Calculated properties

When fluorine at the oxygen position next to an oxygen vacancy in monoclinic hafnium oxide [No. 14] (on the O site with 3 Hf neighbours at a mean 2.08 Å and the O site with 3 Hf neighbours at a mean 2.08 Å, net spin 0 μB at charge +3 and 1 μB at charge +2) is calculated with HISS (remark: the pair isn't bound at some charges), the mass-weighted displacement ΔQ between the charge states (+3/+2) is 3.71 amu^½ Å and the largest displacement of an atom between the charge states (+3/+2) is 0.23 Å. When substitutional vanadium in diamond cubic silicon [No. 227] (net spin 1 μB at charge 0 and 2 μB at charge -1) is calculated with r2SCAN (remark: the spin is unsure), the mass-weighted displacement ΔQ between the charge states (0/-1) is 0.62 amu^½ Å and the largest displacement of an atom between the charge states (0/-1) is 0.03 Å. When phosphorus at the nitrogen position in beta-silicon nitride (on the N site with 3 Si neighbours at a mean 1.73 Å, net spin 1 μB at charge +1 and 0 μB at charge 0, in a metastable form at charge 0) is calculated with r2SCAN (remark: one charge is never the lowest (negative U)), the mass-weighted displacement ΔQ between the charge states (+1/0) is 1.04 amu^½ Å and the largest displacement of an atom between the charge states (+1/0) is 0.14 Å. We ran HISS on fluorine at the carbon position in 4H-silicon carbide (on the quasi-cubic site of C, net spin 1 μB at charge 0 and 0 μB at charge -1, in a metastable form at charge -1) and found that its mass-weighted displacement ΔQ between the charge states (0/-1) is 1.25 amu^½ Å and its largest displacement of an atom between the charge states (0/-1) is 0.17 Å.